1. wurtzite GaN with Mg on 4.17% of the cation sites and Zr on 4.17% of the cation sites, stress-free, one quasi-random Ga44Mg2Zr2N48 cell, single domain: DFT-LDA (remark: not checked against measurements) elastic stiffness coefficient c11 (Voigt notation) 342 GPa, elastic stiffness coefficient c12 (Voigt notation) 138 GPa, elastic stiffness coefficient c13 (Voigt notation) 107 GPa, elastic stiffness coefficient c33 (Voigt notation) 365 GPa, elastic stiffness coefficient c44 (Voigt notation) 89 GPa
2. cuprite (Cu2O), Cr_{Cu} defect: r²SCAN with HSE06 band edges (remark: this method missed its lab check) q_max (stable charge states) 1 e, lowest stable charge state q 0.00 e
3. gas-phase reaction In(NMe2)(OiPr)2 → In(NMe2)(OiPr) + OiPr: a collision-limit estimate on CCSD(T)//PBE0-D3(BJ) (remark: not checked against measurements) upper limit of log10 k∞ (k∞ in s⁻¹) at 200 °C -14.3, upper limit of log10 k∞ (k∞ in s⁻¹) at 300 °C -8.2, upper limit of log10 k∞ (k∞ in s⁻¹) at 400 °C -3.9
4. bare TiN(100) slab, trimethylaluminium adsorbed, in-plane cell area 1.16 nm²: RPBE//r²SCAN+rVV10 (remark: not checked against measurements) molecular E_ads, negative for exothermic adsorption -0.50 eV
5. 4H-SiC in P63mc, vacancy of C next to interstitial H, 4H polytype, charge 0, spin 1/2, on the quasi-cubic site of C, about Cs symmetry, nucleus: Si with 4 C at 1.88 to 1.90 Å, 3.14 Å from the atom with the most spin: HSE06 hybrid DFT (remark: the isotropic part lacks core polarization) ²⁹Si A-tensor principal component of least magnitude -13.1 MHz, intermediate-magnitude principal value of the ²⁹Si hyperfine tensor -13.8 MHz, largest-magnitude principal component of A(²⁹Si) -16.6 MHz
6. HF-adsorbed a-HfO2 (0.8 HF/nm², initially bare surface), 1.20 nm² slab cell: HSE06//r²SCAN+rVV10 (remark: one patch of a glass that a learned potential made) E_VBM − E_vac for the upper half of the slab -7.71 eV, conduction band minimum of the slab's upper half relative to vacuum -2.24 eV
7. gas-phase CoCl2 + SiH4 → CoH(SiH3)Cl2 oxidative addition transition state, sextet path: ωB97X-D3(BJ) length of the Si-H bond being cleaved 1.86 angstrom, MBO(Si–H) for the breaking bond 0.27, d(Co–Si) of the forming bond 2.87 angstrom, Mayer bond order of the incipient Co···Si bond 0.37, d(Co–H) of the forming bond 1.63 angstrom, Mayer bond order of the incipient Co···H bond 0.72
8. Zn on Sn's site in free-standing monolayer 1T-SnSe2: r²SCAN+rVV10 (remark: such values missed their lab check) (0/2−) transition level above the valence band 1.20 eV, (0/2−) transition level below the conduction band -0.10 eV, (0/-2) charge transition level relative to the vacuum level -5.14 eV
9. ZrNiP2 in P4/nmm, r²SCAN geometry: LAK + Boltzmann transport with a constant mean free path (remark: not checked against measurements) orbital MR (B ⊥ I, Bλ = 100 T nm, three-axis average) 2.8 %, orbital MR (B ⊥ I, Bλ = 1000 T nm, three-axis average) 75 %, relative resistivity change from orbital motion in a longitudinal magnetic field, averaged over three axes at Bℓ = 100 T nm 1.7 %, relative resistivity change from orbital motion in a longitudinal magnetic field, averaged over three axes at Bℓ = 1000 T nm 21 %
10. gaseous Hf(NMe2)(OH)⁻, doublet, anion of: (dimethylamido)(hydroxo)hafnium: ωB97X-D3(BJ) Hirshfeld partial charge on hafnium -0.25 e, Hirshfeld partial charge of the N(CH3)2 ligand -0.41 e, Hirshfeld charge on the hydroxyl group -0.35 e, Hirshfeld spin on Hf 0.97, Hirshfeld spin pop. on NMe2 0.03, integrated spin density on the OH ligand (Hirshfeld partitioning) 0.01
11. a parallel bilayer of ZrSe2 in AbC BcA stacking, sites lettered from the bottom, anions in capitals: rev-vdW-DF2 with spin-orbit coupling (remark: not checked against measurements; rough, as the gap is nearly or fully closed) Γ-point valence band edge referenced to the upper vacuum level -5.548 eV, layer-projected weight of the valence band maximum (VBM) on layer 1 from the bottom 50 %, layer-projected weight of the valence band maximum (VBM) on layer 2 from the bottom 50 %, M-valley conduction band edge E_c relative to the vacuum level on the upper side -5.437 eV, proportion of the conduction-band-edge state localised in layer 1 from the bottom 50 %, proportion of the conduction-band-edge state localised in layer 2 from the bottom 50 %
12. Ru(0001) (clean surface), reaction HfI4 → HfI3* + I*, in-plane cell area 1.01 nm²: r²SCAN+rVV10 (remark: this method missed its lab check on barriers; other bonds change too) activation energy from the adsorbed state 0.09 eV, transition-state level, with the zero of energy at the separated reactants -5.58 eV